compound & system & method & isotropic part of the nitrogen-14 hyperfine tensor [MHz] & axial part b of the ¹⁴N hyperfine interaction (A∥ = a$_{iso}$ + 2b) [MHz] & e²Qq/h (¹⁴N) [MHz] & integrated spin magnetization in the atom's Voronoi volume [electrons] \\
\hline
β-Si$_3$N$_4$ & silicon monovacancy, charge 0, spin 1, about Cs symmetry, nucleus: N with 3 Si at 1.74 Å, 2.79 Å from the atom with the most spin, mean of 2 alike & PBEsol on HSE06 geometries & 1.23 & 1.06 & -1.99 & 0.039 \\